DFT results

C<sub>2</sub>SiTi (No. 156), (11-20) surface plane, 8.0 Å film by DFT-PBE → surface energy γ 1.9 J m-2
bismuth selenoiodide (No. 62), (010) surface plane, 6.3 Å film by MACE-MPA-0 (machine-learned potential) → surface energy γ 0.3 J m-2
CdZnTe2 (Cm), (010) surface, 11.1 Å film by DFT-PBE (remark: doubtful: it includes the strain energy of another functional's geometry) → surface energy γ 0.2 J m-2
C<sub>2</sub>GaNb (No. 186), (10-10) surface plane, 14.9 Å film by DFT-PBE → surface energy γ 1.6 J m-2
AsCoNiSb (No. 156), (11-20) surface plane, 7.4 Å film by DFT (LDA) (remark: doubtful: it includes the strain energy of another functional's geometry) → surface energy γ 1.3 J m-2
LaO<sub>8</sub>Si<sub>2</sub>Ta (No. 119), (100) surface plane, 10.3 Å film by DFT-PBEsol → surface energy γ 0.5 J m-2
β1-NiZn, (110) surface plane, 9.6 Å film by DFT-PBE → surface energy γ 1.6 J m-2
Cd<sub>5</sub>HgS<sub>6</sub> (No. 8), (010) surface plane, 18.9 Å film by DFT (r2SCAN) → surface energy γ 0.4 J m-2
GeSiTa (No. 153), (0001) surface plane, 4.4 Å film by DFT-PBEsol → surface energy γ 2.1 J m-2
S<sub>3</sub>SiZn (No. 9), (010) surface plane, 11.1 Å film by DFT-PBE (remark: doubtful: it includes the strain energy of another functional's geometry) → surface energy γ 0.4 J m-2
FeNi (No. 166), (11-20) surface plane, 8.8 Å film by SevenNet-l3i5 (machine-learned potential) → surface energy γ 1.8 J m-2
tetragonal zircon BiVO4 (I41/amd), (110) surface, 10.5 Å film by DFT-PBE → surface energy γ 0.4 J m-2
LiFeP (P4/nmm), (100) surface, 3.7 Å film by DFT-PBE (remark: doubtful) → surface energy γ 1.6 J m-2
FeB-type lanthanum monosilicide, (010) surface plane, 5.9 Å film by DFT (r2SCAN) → surface energy γ 0.9 J m-2
ordered ZnSe<sub>0.5</sub>Te<sub>0.5</sub> (No. 156), (11-20) surface plane, 6.2 Å film by PET-OMAD-S (machine-learned potential) → surface energy γ 0.3 J m-2
Cs2CuNbSe4 (Fddd), (100) surface, 5.7 Å film by DFT-PBE (remark: doubtful: it includes the strain energy of another functional's geometry) → surface energy γ 0.7 J m-2
B3 aluminum phosphide, (110) surface plane, 7.8 Å film by TPSS (remark: doubtful: it includes the strain energy of another functional's geometry) → surface energy γ 0.9 J m-2
wurtzite aluminum nitride (No. 186), (10-10) surface plane, 10.8 Å film by SevenNet-0 (machine-learned potential) → surface energy γ 2.1 J m-2
Cd<sub>3</sub>STe<sub>2</sub> (No. 119), (100) surface plane, 4.5 Å film by DFT-PBEsol (remark: doubtful: it includes the strain energy of another functional's geometry) → surface energy γ 0.2 J m-2
Al<sub>2</sub>CuRh (No. 123), (110) surface plane, 6.3 Å film by DFT-PBEsol → surface energy γ 1.6 J m-2
β-Y2Si2O7 (C2/m), (110) surface, 5.4 Å film by DFT-PBE → surface energy γ 1.0 J m-2
CrFe<sub>2</sub> (No. 69), (001) surface plane, 5.9 Å film by PET-OMat-S (machine-learned potential) (remark: not the ground state) → surface energy γ 2.5 J m-2
ZrMoN2 (P-6m2), (11-20) surface, 8.8 Å film by DFT-PBEsol → surface energy γ 2.3 J m-2
molybdenum tetraboride (No. 71), (110) surface plane, 7.6 Å film by DFT-PBE (remark: doubtful: it includes the strain energy of another functional's geometry) → surface energy γ 2.0 J m-2